DFT results

Within GGA-PBEsol, Rh₃Co₄ (space group R3m) is found to have a net magnetic moment μ of 1.1 μB per atom.
A (010) slab of La₂RuFeSi₄ (space group Amm2) (6.3 Å thin film) was studied in GGA-PBEsol, where its electronic density of states near the Fermi level (within about 0.2 eV) equals 0.825 states/eV per atom, its spin polarisation near the Fermi level equals -15.80 % and its largest local spin magnetic moment μ_spin equals 1.576 μ_B.
Within r²SCAN+SOC, a sheet of NbWSnS6 is found to have a work function Φ of 5.9 eV.
Cs₂PbCl₂Br₂ (space group I4/mmm) was studied in MS-PBEl, where its hole eff. mass (directional harmonic avg.) equals 0.404 m_0.
Within GGA-PBEsol, a zinc atom occupying a gallium lattice site (site 1 of 3) in Ga₃Al₅N₇As (space group Cm) (sublattice concentration 1/6) (remark: doubtful: the cell isn't fully relaxed) is found to have an energy of substitution of 0.0 eV.
A silver atom occupying a platinum lattice site in Sr₂PtH₄ (space group I4/mmm) (sublattice concentration 1/5) was studied in WC, where its calculated widest band gap in the vicinity of the Fermi level equals 1.198 eV and its calculated energy separation between the highest filled and lowest empty states equals 0.000 eV.
Within HISS, a (110) slab of Sc₂CuSe (space group Cmcm) (10.8 Å thin film) is found to have a work function Φ of 3.0 eV.
Within r²SCAN, ordered Hf₀.₂₅Zr₀.₇₅TiPd (space group I4mm) is found to have a volume of 18 Å^3/atom.
Ti₅NbCo₄ (space group P4/mmm) was studied in r²SCAN, where its cell parameter a equals 2.985 angstrom, its c-axis length equals 15.94 angstrom, its density equals 6.641 g/cc, its avg. NN distance rNN equals 2.613 angstrom and its shortest interatomic distance equals 2.577 angstrom.
Within r²SCAN, a neutral rhodium-on-antimony antisite defect in RhGaSb (space group F-43m) (24-atom cell, chemical potentials of the pure elements) is found to have an energy of formation of 1.1 eV.
Within r²SCAN, a (100) slab of RbICl (space group P-1) (4.6 Å thin film) is found to have an electron affinity of 3.5 eV.
TiV₂Ta₃Ge₃ (space group Amm2) was studied in rSCAN (remark: doubtful: it includes the strain energy of another functional's geometry), where its formation enthalpy equals -0.4 eV per atom.
PbCd₃Se₄ (space group Cm) was studied in DD-r²SCANH, where its calculated electronic band gap equals 2.0 eV.
Within SevenNet-0 (machine-learned potential), a gold atom occupying a titanium lattice site (site 2 of 2) in Ni3Ti-type TiPd₃ (sublattice concentration 1/12) is found to have an energy of substitution of 1.8 eV.
Within r²SCAN, a bismuth atom occupying an antimony lattice site (site 4 of 5) in In₇PAsSb₅ (space group P1) (sublattice concentration 1/10) is found to have an energy of substitution of 0.4 eV.
A beryllium atom occupying an aluminum lattice site in MoAl₁₂ (space group Im-3) (sublattice concentration 1/48) was studied in GGA-PBEsol (remark: doubtful), where its energy of substitution equals 0.8 eV.
Cd substituting for In (next to 8 In and 4 Y) in YScIn6 (space group P4/mmm) (1 in 24) was studied in r²SCAN+rVV10, where its electronic density of states near the Fermi level (within about 0.4 eV) equals 0.396 states/eV per atom.
Within GGA-PBEsol, Ti₄CrN₅ (space group R-3m) is found to have an electronic density of states near the Fermi level (within about 0.4 eV) of 0.438 states/eV per atom, a spin polarisation near the Fermi level of 4.65 % and a largest local spin magnetic moment μ_spin of 1.894 μ_B.
In substituting for Pb in RbPb2Br5 (space group Fmmm) (1 in 8) was studied in GGA-PBEsol, where its net magnetic moment of the simulation cell (spin only) equals 1 μ_B and its largest local spin magnetic moment μ_spin equals 0.323 μ_B.
Within r²SCAN, CoNiV₄Se₈ (space group P-1) is found to have an enthalpy of mixing ΔH_mix from the C2/m end members NiV₂Se₄ and CoV₂Se₄ of -0.456 meV atom⁻¹.
Ti substituting for V (site 1 of 3) in V3GaO8 (space group Cm) (11.1% Ti) was studied in LDA, where its calculated widest band gap in the vicinity of the Fermi level equals 1.380 eV and its calculated energy separation between the highest filled and lowest empty states equals 0.000 eV.
A (101) slab of Ti₅ZnSb₂ (space group I4/mcm) (6.9 Å thin film) was studied in HSE, where its work function Φ equals 3.7 eV.
Within LDA, Ta₅W₄Pt (space group P4/mmm) is found to have an electronic density of states near the Fermi level (within about 0.2 eV) of 0.698 states/eV per atom.
Within HSE, an indium atom occupying a gallium lattice site in Mn₂Zn₅Ga (space group Pbam) (sublattice concentration 1/4) (remark: doubtful: it includes the strain energy of another functional's geometry) is found to have an energy of substitution of 0.5 eV.
Ga substituting for Sn in Ag2MnSnS4 (space group I-4) (1 in 4) was studied in r²SCAN+rVV10 (remark: doubtful), where its net magnetic moment of the simulation cell (spin only) equals 0.000 μ_B and its largest local spin magnetic moment μ_spin equals 4.191 μ_B.
A (001) slab of ScCo₄Sn₂Ge₄ (space group I-42m) (12.4 Å thin film) was studied in LDA, where its work function Φ equals 4.9 eV.
Within HSE, neutral interstitial silicon in BaSi₆ (space group Cmcm) (silicon-rich, 28 atoms/cell) (remark: doubtful: it includes the strain energy of another functional's geometry) is found to have an energy of formation of 2.5 eV.
Within r²SCAN+D3(BJ)-ATM, ScIn₃S₆ (space group P2₁/m) is found to have a formation enthalpy of -1.1 eV per atom.
ordered Hf₀.₂₅Zr₀.₇₅TiGe (space group Amm2) was studied in PET-OMat-S (machine-learned potential), where its volume equals 18 Å^3/atom.
The (110) surface of Ta3VW2 (space group P4/mmm) (9.0 Å film) was studied in r²SCAN, where its electronic density of states near the Fermi level (within about 0.2 eV) equals 1.034 states/eV per atom.
Within r²SCAN, Pt5NiAl9 (space group P3m1) is found to have an electronic density of states near the Fermi level (within about 0.4 eV) of 0.191 states/eV per atom.
A neutral Ga vacancy (6-fold site) in Ba4Ga2O (space group P21/m) (28-atom cell, from the pure elements) was studied in r²SCAN, where its energy of formation equals 1.2 eV.